Simulation summary

Calculations on LaRuSn2 (Cmcm) with DFT (r2SCAN) yield a mean Bader charge (La) of 1.44 e, a mean Bader charge (Ru) of -1.03 e and a mean Bader charge (Sn) of -0.20 e.